Calculations on a (111) slab of MnNb2O6 [Pbcn, No. 60] with r²SCAN (remark: perhaps lowered by a distortion) yield an E_surf of 0.96 J/m².